Within PBEsol on r²SCAN+rVV10 geometries, a slab model of the monoclinic HfO<sub>2</sub> (111) surface (P21/c, free-standing, 5 cation layers) (after adsorption of 1 H<sub>2</sub>O per 49 Å² on each of the two surfaces) (remark: the same calculation in r2SCAN+rVV10 missed its lab check) is found to have a surface energy σ (mean of both faces, relative to the crystal and free H2O at 0 K) of 0.8 J/m^2 and an energy of adsorption on the initially bare film, per H<sub>2</sub>O (negative when energetically favoured) of -1.723 eV.